Computed values

Task: estimate the r²SCAN result for In7P6Sb in R3m (+4.5% shear deformation between [1-100] and [11-20]).
Answer: minimum optical phonon frequency ω_min at the Γ point (imaginary modes negative) 25.61 cm-1